Calculated properties

Compound; Space group; Method; Result
tetragonal MnKTe2; I-4m2, No. 119; DFT (PBEsol); "density of states within about 0.2 eV of the Fermi energy 0.406 states/eV per atom; average vF 3.984 10⁵ m/s; spin polarization near EF 99.85 %; highest spin moment of any atom 3.809 Bohr magnetons"
cubic AlCuY2; Fm-3m, No. 225; DFT (PBEsol); calculated electronic band gap 0.00 eV